Simulation summary

Pt4Al5Ge (Cmmm)
functional: PBEsol
ΔH_f: -0.7 eV atom⁻¹

calcium chromium nitride Ca3CrN3 (Cmcm, No. 63)
functional: PBEsol
ΔH_f: -1.0 eV atom⁻¹

NiAg2SiTe4 (I-42m, No. 121)
functional: MACE-MPA-0 (machine-learned potential)
ΔH_f: -0.1 eV atom⁻¹

Ru3PtNi2 intermetallic (Cmmm, No. 65)
functional: SCAN
remark: doubtful: it includes the strain energy of another functional's geometry
ΔH_f: 0.2 eV atom⁻¹

palladium indium tin antimonide Pd4In2SnSb (Pm, No. 6)
functional: PBEsol
ΔH_f: -0.5 eV atom⁻¹

Mg6SnAl intermetallic (P4/mmm, No. 123)
functional: SevenNet-l3i5 (machine-learned potential)
ΔH_f: -0.1 eV atom⁻¹

Cu2As2O2SSe (P4mm, No. 99)
functional: rev-vdW-DF2
ΔH_f: -0.5 eV atom⁻¹

ZnTaNi2 intermetallic (P4/mmm, No. 123)
functional: mBEEF
ΔH_f: -0.2 eV atom⁻¹